When the gas-phase DEA reaction IrCl₂Br + e⁻ → IrClBr + Cl⁻ is calculated with CCSD(T)//ωB97X-D3(BJ) (remark: not checked against measurements), the thermochemical threshold E_th(0 K) is -1.04 eV.

We ran PBE0-D3(BJ)//ωB97X-D3(BJ) on the gas-phase reaction of Bi(NH₂) with a free electron to produce Bi and the NH₂⁻ anion (remark: not checked against measurements) and found that its thermochemical threshold E_th(0 K) is 1.49 eV.

When the gas-phase DI process e⁻ + BCl₂(AsH₃) → 2e⁻ + BCl₂⁺ + AsH₃ is calculated with CCSD(T)//ωB97X-D3(BJ) (remark: not checked against measurements), the thermochemical threshold E_th(0 K) is 7.71 eV.

We ran B2GP-PLYP-D3(BJ)//ωB97X-D3(BJ) on I atom elimination from ICN upon gas-phase electron capture to leave the CN⁻ anion (parent molecule: cyanogen iodide) (remark: not checked against measurements) and found that its thermochemical threshold E_th(0 K) is -0.55 eV.

We ran ωB97M-V//ωB97X-D3(BJ) on the gas-phase dissociative ionization e⁻ + Mo(NtBu)2(NH2) → Mo(NtBu)(NH2) + NtBu⁺ (rearranged) + 2 e⁻ (remark: not checked against measurements) and found that its thermochemical threshold E_th(0 K) is 10.65 eV.

We ran CCSD(T)//ωB97X-D3(BJ) on the gas-phase dissociative ionization e⁻ + SiF(OEt) → Si(OEt)⁺ + F + 2 e⁻ (remark: not checked against measurements) and found that its thermochemical threshold E_th(0 K) is 12.60 eV.

When the gas-phase dissociative ionization e⁻ + AlFBr → AlF⁺ + Br + 2 e⁻ is calculated with r2SCAN-D4//ωB97X-D3(BJ) (remark: not checked against measurements), the thermochemical threshold E_th(0 K) is 12.00 eV.

We ran ωB97M-V//ωB97X-D3(BJ) on the gas-phase electron-impact dissociative ionization e + MoO₂Cl₂(AsH₃) → MoO₂Cl(AsH₃)⁺ + Cl + 2e (remark: not checked against measurements) and found that its thermochemical threshold E_th(0 K) is 10.94 eV.

We ran r2SCAN-D4//ωB97X-D3(BJ) on the gas-phase ion-pair formation e⁻ + GeMe2(CF3) → GeMe2⁺ + CF3⁻ + e⁻ (remark: not checked against measurements) and found that its thermochemical threshold E_th(0 K) is 8.36 eV.

When the gas-phase dissociative electron attachment e⁻ + MoOClI → MoOI + Cl⁻ is calculated with ωB97M-V//ωB97X-D3(BJ) (remark: not checked against measurements), the thermochemical threshold E_th(0 K) is 0.86 eV.

We ran PBE0-D3(BJ)//ωB97X-D3(BJ) on the gas-phase DI process e⁻ + GaCl₂(NSi₂H₆) → 2e⁻ + GaCl₂⁺ + NSi₂H₆ (remark: not checked against measurements) and found that its thermochemical threshold E_th(0 K) is 11.94 eV.

When the gas-phase dissociative electron attachment e⁻ + SnCl3(OAc) → SnCl3 + OAc⁻ is calculated with B2GP-PLYP-D3(BJ)//ωB97X-D3(BJ) (remark: not checked against measurements), the thermochemical threshold E_th(0 K) is 0.42 eV.

We ran PBE0-D3(BJ)//ωB97X-D3(BJ) on the gas-phase ion-pair formation e⁻ + LaCl3(NH3) → LaCl2(NH3)⁺ + Cl⁻ + e⁻ (remark: not checked against measurements) and found that its thermochemical threshold E_th(0 K) is 7.16 eV.

When the gas-phase dissociative electron attachment e⁻ + In(OH)3 → In(OH)2 + OH⁻ is calculated with ωB97M-V//ωB97X-D3(BJ) (remark: not checked against measurements), the thermochemical threshold E_th(0 K) is 1.82 eV.

When the gas-phase DEA reaction BOCl + e⁻ → BO + Cl⁻ is calculated with CCSD(T)//ωB97X-D3(BJ) (remark: not checked against measurements), the thermochemical threshold E_th(0 K) is 1.55 eV.

When the gas-phase dissociative electron attachment e⁻ + WF5(NHtBu) → WF4(NHtBu) + F⁻ is calculated with PBE0-D3(BJ)//ωB97X-D3(BJ) (remark: not checked against measurements), the thermochemical threshold E_th(0 K) is 1.07 eV.

When the gas-phase dissociative electron attachment e⁻ + AsH2(NHtBu) → AsH2 + NHtBu⁻ is calculated with B2GP-PLYP-D3(BJ)//ωB97X-D3(BJ) (remark: not checked against measurements), the thermochemical threshold E_th(0 K) is 1.79 eV.

We ran CCSD(T)//ωB97X-D3(BJ) on Cl atom elimination from ZrHCl₃ upon gas-phase electron capture to leave the ZrHCl₂⁻ anion (remark: not checked against measurements; a ground state's spin is unsure) and found that its thermochemical threshold E_th(0 K) is 3.82 eV.

When the gas-phase DEA reaction BH(NH₂)₂ + e⁻ → B(NH₂)₂ + H⁻ is calculated with ωB97M-V//ωB97X-D3(BJ) (remark: not checked against measurements), the thermochemical threshold E_th(0 K) is 3.85 eV.

We ran PBE0-D3(BJ)//ωB97X-D3(BJ) on the gas-phase dissociative electron attachment e⁻ + In(acac) → In + acac⁻ (acac: acetylacetonato) (remark: not checked against measurements) and found that its thermochemical threshold E_th(0 K) is 1.10 eV.

When the gas-phase DEA reaction SnO(OH) + e⁻ → Sn(OH) + O⁻ is calculated with PBE0-D3(BJ)//ωB97X-D3(BJ) (remark: not checked against measurements), the thermochemical threshold E_th(0 K) is 2.14 eV.

When the reaction RuF₂(NH₂)(g) + e⁻ → RuF(NH₂)⁺(g) + F⁻(g) + e⁻ is calculated with ωB97M-V//ωB97X-D3(BJ) (remark: not checked against measurements; a ground state's spin is unsure), the thermochemical threshold E_th(0 K) is 9.35 eV.

We ran r2SCAN-D4//ωB97X-D3(BJ) on the gas-phase dissociative electron attachment e⁻ + tBuSH → tBu⁻ + SH (parent molecule: tert-butanethiol) (remark: not checked against measurements) and found that its thermochemical threshold E_th(0 K) is 2.97 eV.

We ran r2SCAN-D4//ωB97X-D3(BJ) on the gas-phase DEA reaction MoCl₃Br₂ + e⁻ → MoCl₃Br + Br⁻ (remark: not checked against measurements) and found that its thermochemical threshold E_th(0 K) is -1.85 eV.

We ran PBE0-D3(BJ)//ωB97X-D3(BJ) on the gas-phase DEA reaction SiHFBrI + e⁻ → SiHBrI + F⁻ (remark: not checked against measurements) and found that its thermochemical threshold E_th(0 K) is 2.91 eV.

We ran CCSD(T)//ωB97X-D3(BJ) on the gas-phase DEA reaction NiCl₂(AsH₃) + e⁻ → NiCl(AsH₃) + Cl⁻ (remark: not checked against measurements) and found that its thermochemical threshold E_th(0 K) is -0.65 eV.

We ran r2SCAN-D4//ωB97X-D3(BJ) on the BBr₂⁺ + BBr₂ + 2e⁻ channel in electron ionization of gaseous B₂Br₄ (parent molecule: diboron tetrabromide) (remark: not checked against measurements) and found that its thermochemical threshold E_th(0 K) is 11.21 eV.

We ran ωB97M-V//ωB97X-D3(BJ) on the gas-phase dissociative ionization e⁻ + Mg(allyl)2 → Mg(allyl)⁺ + allyl + 2 e⁻ (remark: not checked against measurements) and found that its thermochemical threshold E_th(0 K) is 8.82 eV.

When electron ionization of gaseous SiCl₃(NCO) with neutral loss of SiCl₃ to leave NCO⁺ and 2 free electrons is calculated with B2GP-PLYP-D3(BJ)//ωB97X-D3(BJ) (remark: not checked against measurements), the thermochemical threshold E_th(0 K) is 16.87 eV.

We ran ωB97M-V//ωB97X-D3(BJ) on the gas-phase ion-pair formation e⁻ + Ga(NHMe)3 → Ga(NHMe)2⁻ + NHMe⁺ (rearranged) + e⁻ (remark: not checked against measurements) and found that its thermochemical threshold E_th(0 K) is 7.85 eV.

We ran r2SCAN-D4//ωB97X-D3(BJ) on F atom elimination from IrO₂F upon gas-phase electron capture to leave the IrO₂⁻ anion (remark: not checked against measurements) and found that its thermochemical threshold E_th(0 K) is 0.92 eV.

When the gas-phase dissociative electron attachment e⁻ + HfCp(OMe)2 → Hf(OMe)2 + Cp⁻ is calculated with r2SCAN-D4//ωB97X-D3(BJ) (remark: not checked against measurements), the thermochemical threshold E_th(0 K) is 2.82 eV.